Calculated properties

According to vdW-DF, TlKO (C2/m, No. 12) (uniaxial [100] strain of +1.6%, laterally clamped) has a calculated band gap of 1.28 eV.